DFT results

With r2SCAN+rVV10, we obtain for an isolated Fe adatom at the A-type step (square microfacet) of Zn(0001) (remark: this method missed its lab check on barriers; the adatom is metastable, as it's lower once it enters or rearranges the surface; it may sink or react before it hops) an activation energy for adatom hopping along the foot of the step of 0.104 eV, an Ehrlich–Schwöbel barrier via hopping (saddle-point energy at the step minus that on the terrace) of 0.160 eV and an ES barrier for descent by exchange, E_saddle(step) − E_saddle(terrace) of 0.009 eV. Calculations on a single Pd adatom at a B step (with a triangular microfacet) of Ru(0001) with r2SCAN+rVV10 (remark: this method missed its lab check on barriers; the slab's magnetism may be an artefact) yield an activation energy for adatom hopping along the foot of the step of 0.497 eV and an Ehrlich–Schwöbel barrier via hopping (saddle-point energy at the step minus that on the terrace) of 0.401 eV.